Formula; Symmetry; System; Method; Remark; a_iso(¹⁷O) [MHz]; Electron–nuclear dipolar coupling constant T for ¹⁷O (A∥ = A_iso + 2T) [MHz]; eQV_zz/h at the ¹⁷O nucleus [MHz]; net spin within the atom's Voronoi cell [electrons]
m-hafnia; -; carbon on the oxygen site next to niobium on the hafnium site, charge 0, spin 1/2, on the O site with 4 Hf at a mean 2.20 Å, about C1 symmetry, nucleus: O with 3 Hf at 2.14 to 2.24 Å and 1 Nb at 2.23 Å, 2.53 Å from the atom with the most spin; DD-PBE0 on HSE06 geometries; this charge is never the stable one; -28.3; -11.1; -1.58; 0.068
monoclinic zirconium dioxide; No. 14; palladium on the zirconium site, charge -1, spin 1/2, about C1 symmetry, nucleus: O with 3 Zr at 2.15 to 2.36 Å and 1 Pd at 2.19 Å, 2.19 Å from the atom with the most spin; DD-PBE0 on HSE06 geometries; -; -12.3; -2.79; -3.40; 0.013